Computed values

## GeSb2Te4 [R-3m], neutral tellurium on the germanium site (Te_Ge), 28 atoms/cell
DFT (r2SCAN) results
average outward displacement of the defect's nearest neighbors: 0.115 angstrom
largest host-atom relaxation distance: 0.115 angstrom

## TiMg2GeO6 [R3], neutral titanium on the magnesium site (Ti_Mg) (site 2 of 2), 40 atoms/cell
DFT (r2SCAN) results
average outward displacement of the defect's nearest neighbors: -0.032 angstrom
largest host-atom relaxation distance: 0.075 angstrom

## HfMoN2 [P-6m2], neutral Hf-on-Mo antisite, 36-atom cell
DFT-PBEsol results
average outward displacement of the defect's nearest neighbors: 0.050 angstrom
largest host-atom relaxation distance: 0.055 angstrom

## ordered Ge0.25Si0.75O2 [C2], neutral germanium on the silicon site (Ge_Si) (site 1 of 2), 24 atoms/cell
DFT (LDA) results
average outward displacement of the defect's nearest neighbors: 0.117 angstrom
largest host-atom relaxation distance: 0.146 angstrom